DFT results

BaRuVO$_{6}$ (No. 149) by r²SCAN shifted to the HSE06 gap -> refractive index at long wavelengths 2.40, electronic permittivity 5.78, refractive index at 589 nm 2.71, birefringence at long wavelengths 0.372, birefringence at 589 nm 0.692, onset of direct absorption at 1 per μm 2.32 eV